{"compound": "Pd5Sn7", "space_group": "C2, No. 5", "method": "r2SCAN", "D(EF) with spin-orbit interaction [per eV per atom]": 0.33}
{"compound": "Mg5Pd2Au", "space_group": "Pbam, No. 55", "method": "r2SCAN", "D(EF) with spin-orbit interaction [per eV per atom]": 0.28}
{"compound": "CrMn2Pt", "space_group": "I4/mmm, No. 139", "method": "r2SCAN", "D(EF) with spin-orbit interaction [per eV per atom]": 0.42, "spin-orbit-corrected cohesive energy E_coh [eV atom⁻¹]": 4.21}
{"compound": "Hf2ZrMn", "space_group": "P4/mmm, No. 123", "method": "r2SCAN", "D(EF) with spin-orbit interaction [per eV per atom]": 0.97, "spin-orbit-corrected cohesive energy E_coh [eV atom⁻¹]": 5.20}
{"compound": "Hf3TaSb", "space_group": "C2/m, No. 12", "method": "r2SCAN", "D(EF) with spin-orbit interaction [per eV per atom]": 0.74}
{"compound": "SrPt3Au9", "space_group": "C2/m, No. 12", "method": "r2SCAN", "D(EF) with spin-orbit interaction [per eV per atom]": 0.37}
{"compound": "BaInSn6", "space_group": "Amm2", "method": "r2SCAN", "D(EF) with spin-orbit interaction [per eV per atom]": 0.43}
{"compound": "ScTe2", "space_group": "Cmcm", "method": "r2SCAN+rVV10", "D(EF) with spin-orbit interaction [per eV per atom]": 0.22}
{"compound": "Ba3Sr2Au3", "space_group": "Cm, No. 8", "method": "r2SCAN", "D(EF) with spin-orbit interaction [per eV per atom]": 0.73}
{"compound": "AuInTe4", "space_group": "C2/m, No. 12", "method": "r2SCAN+rVV10", "D(EF) with spin-orbit interaction [per eV per atom]": 0.38}
{"compound": "Mg3NbIr4", "space_group": "P4/mmm", "method": "r2SCAN", "D(EF) with spin-orbit interaction [per eV per atom]": 0.22, "spin-orbit-corrected cohesive energy E_coh [eV atom⁻¹]": 5.18}
{"compound": "InSn", "space_group": "P4/mmm, No. 123", "method": "r2SCAN", "D(EF) with spin-orbit interaction [per eV per atom]": 0.50}
{"compound": "Zr10In3Sb3", "space_group": "P-62m", "method": "r2SCAN", "D(EF) with spin-orbit interaction [per eV per atom]": 0.48}
{"compound": "CsBeCrTe3", "space_group": "Cmcm", "method": "r2SCAN+rVV10", "D(EF) with spin-orbit interaction [per eV per atom]": 0.13}
{"compound": "La2PtCu", "space_group": "Amm2", "method": "r2SCAN", "D(EF) with spin-orbit interaction [per eV per atom]": 0.89, "spin-orbit-corrected cohesive energy E_coh [eV atom⁻¹]": 4.89}
{"compound": "Hf6FeSi2", "space_group": "P-62m, No. 189", "method": "r2SCAN", "D(EF) with spin-orbit interaction [per eV per atom]": 0.77, "spin-orbit-corrected cohesive energy E_coh [eV atom⁻¹]": 6.03}
{"compound": "Cs2U3OsO12", "space_group": "R-3m", "method": "r2SCAN", "D(EF) with spin-orbit interaction [per eV per atom]": 0.48}
{"compound": "ScMgSn", "space_group": "I4/mmm, No. 139", "method": "r2SCAN", "D(EF) with spin-orbit interaction [per eV per atom]": 0.32}
{"compound": "ScHfPd2", "space_group": "P4/mmm, No. 123", "method": "r2SCAN", "D(EF) with spin-orbit interaction [per eV per atom]": 0.77}
{"compound": "Th6C3N2H", "space_group": "C2/m", "method": "r2SCAN", "D(EF) with spin-orbit interaction [per eV per atom]": 0.41}
{"compound": "LaZnSn", "space_group": "P63/mmc, No. 194", "method": "r2SCAN", "D(EF) with spin-orbit interaction [per eV per atom]": 0.15}
{"compound": "Y4Bi2AsS", "space_group": "P2/m, No. 10", "method": "r2SCAN+rVV10", "D(EF) with spin-orbit interaction [per eV per atom]": 0.29}
{"compound": "MgZrIr2", "space_group": "P4/mmm, No. 123", "method": "r2SCAN", "D(EF) with spin-orbit interaction [per eV per atom]": 0.27, "spin-orbit-corrected cohesive energy E_coh [eV atom⁻¹]": 5.80}
{"compound": "AcRu2B2", "space_group": "Fddd", "method": "r2SCAN", "D(EF) with spin-orbit interaction [per eV per atom]": 0.41}
{"compound": "Ca2Au3Sb", "space_group": "Fmmm, No. 69", "method": "r2SCAN", "D(EF) with spin-orbit interaction [per eV per atom]": 0.36}
{"compound": "Sc3CoIr2Sn3", "space_group": "P-62m, No. 189", "method": "r2SCAN", "D(EF) with spin-orbit interaction [per eV per atom]": 0.36}
{"compound": "Ta3Nb2In", "space_group": "C2/m, No. 12", "method": "r2SCAN", "D(EF) with spin-orbit interaction [per eV per atom]": 0.87}
{"compound": "Y5Ir4Ge10", "space_group": "P4/mbm, No. 127", "method": "r2SCAN", "D(EF) with spin-orbit interaction [per eV per atom]": 0.37}
{"compound": "ZrNiAuIn", "space_group": "F-43m, No. 216", "method": "r2SCAN", "D(EF) with spin-orbit interaction [per eV per atom]": 0.49}
{"compound": "TaSn2", "space_group": "Fddd", "method": "r2SCAN", "D(EF) with spin-orbit interaction [per eV per atom]": 0.51}
{"compound": "CoPd2Te4", "space_group": "C2/m, No. 12", "method": "r2SCAN", "D(EF) with spin-orbit interaction [per eV per atom]": 0.57}
{"compound": "TaVPt14", "space_group": "P4/mmm, No. 123", "method": "r2SCAN", "D(EF) with spin-orbit interaction [per eV per atom]": 0.95, "spin-orbit-corrected cohesive energy E_coh [eV atom⁻¹]": 5.61}